{"compound": "tetragonal NiThSi", "space_group": "#109", "system": "(110) facet, d_slab = 4.3 Å", "method": "LDA", "density of states within about 0.2 eV of the Fermi energy [states/eV per atom]": 0.728}
{"compound": "Na2InRhO4", "space_group": "P2/m", "system": "Pb substituting for Na (site 1 of 2), 1 in 8", "method": "r²SCAN+rVV10", "substitution energy E_sub [eV]": 3.47}